Calculated properties

Task: estimate the r2SCAN ΔSCF result for an In atom (with a share of the trapped electrons; neighbours O at 2.10, 2.25, 2.26 and 2.44 Å; nearest metal In at 3.04 Å; 1.68 Å from the defect) at an O vacancy (charge 0; the missing O was bonded to 4 In; nearest metals In at 1.7 Å, In at 2.3 Å, In at 2.6 Å, In at 2.7 Å and Ga at 2.9 Å) in amorphous In-Ga mixed oxide with a molar In-to-Ga ratio of 3:1 (remark: not checked against measurements; a learned potential made the glass; it may ionize in a larger cell).
Answer: In 3d XPS binding energy shift vs. the mean over In atoms in the defect-free film -0.60 eV

Task: estimate the HSE06 ΔSCF on r2SCAN geometries result for an In atom (neighbours O at 2.13, 2.16, 2.18, 2.23 and 2.26 Å; H at 1.96 Å; nearest metal Zn at 3.08 Å; 1.96 Å from the defect) at an O vacancy holding two H (charge 0; as two H on metals; the missing O was bonded to 3 In and 1 Zn; nearest metals In at 2.0 Å, In at 2.1 Å, Zn at 2.5 Å, In at 2.6 Å and Zn at 3.2 Å) in amorphous In-Ga-Zn-O (In:Ga:Zn = 2:1:3) (remark: not checked against measurements; a learned potential made the glass).
Answer: In 3d XPS binding energy shift vs. the mean over In atoms in the defect-free film 0.05 eV

Q: What does HSE06 ΔSCF on r2SCAN geometries give for a metal with a share of the trapped electrons at interstitial H (charge -1; with two electrons trapped on metals) in InGaZnO4 in a low-density amorphous state at 5.24 g/cm³ (remark: not checked against measurements; a learned potential made the glass; without the cell's charged background, about 0.2 eV higher per unit of positive charge; some sites may ionize in a larger cell; some sites aren't minima in HSE06; most sites include a lasting rearrangement of the glass; most sites are probably less stable than at charge +1)?
A: The ΔEB(In 3d) relative to the In average in the defect-free film (mean of 37 sites where the atom is In) is -0.44 eV, the In 3d BE shift vs. the defect-free film's In mean (lowest of 37 In sites) is -1.51 eV, the highest indium 3d binding-energy shift among the 37 sites occupied by indium, with that element's mean in the defect-free film taken as zero is 0.48 eV and the mean In 3d core-level binding-energy shift over the 14 sites bonded to 4 O (relative to the In mean in the defect-free film) is -0.46 eV.

Q: What does HSE06 ΔSCF give for an In atom (bonded to 4 O at 2.14 to 2.44 Å and 1 Ga at 2.71 Å; 1.9 Å from the defect's centre; 0.3 Å into the amorphous In3GaZn2O8 from the interface) at an O vacancy (charge 0; 1.1 Å into the amorphous In3GaZn2O8 from the interface) in a stack of amorphous Al2O3 on amorphous In3GaZn2O8 (remark: atoms' shifts narrowly missed their lab check; one small model of the interface; includes a wider rearrangement of the stack; atoms move off their sites)?
A: The ΔEB(In 3d) referenced to the average line position inside the a-In3GaZn2O8 layer without the defect is -0.22 eV.